Within LAK on r2SCAN geometries, an O atom (bonded to 1 In and 2 Zn at 1.87 to 2.07 Å) in amorphous InGaZnO₄ quenched at 3 K/ps (quenched structure 1, no defects) (remark: such values missed their lab check; a learned potential made the glass) is found to have a NQCC C_Q for ¹⁷O of 3.14 MHz.